Simulation summary

At the DFT-PBE level, MnP-type nickel monosilicide (001) (8.4 Å film) shows a N(E) within ~0.2 eV of E_F of 0.528 states/eV per atom.
According to DFT-r2SCAN, GeSiCSn (11-20) (R3m) (5.7 Å film) has a N(E) within ~0.2 eV of E_F of 0.424 states/eV per atom.
According to DFT-PBE, the (100) surface of TaTiSi2 (tantalum titanium silicide) (Cmmm) (7.1 Å film) (remark: doubtful) has a N(E) within ~0.2 eV of E_F of 0.723 states/eV per atom.
According to DFT-r2SCAN, the (010) surface of TiNbAl6 (C2/m) (9.6 Å film) has a N(E) within ~0.2 eV of E_F of 0.553 states/eV per atom.
At the PBE+D3 level, MgSnO2I2 (Pmm2) shows a N(E) within ~0.2 eV of E_F of 0.192 states/eV per atom.
At the DFT-r2SCAN level, a sheet of titanium disulphide (TiS2) (P-3m1) (3 layers) (remark: doubtful) shows a N(E) within ~0.2 eV of E_F of 0.080 states/eV per atom.
According to revPBE, φ-AgIn2 (I4/mcm) has a N(E) within ~0.2 eV of E_F of 0.392 states/eV per atom.
According to DFT-PBE, the (10-10) surface of hcp Ru (P63/mmc) (11.8 Å film) has a N(E) within ~0.2 eV of E_F of 1.188 states/eV per atom.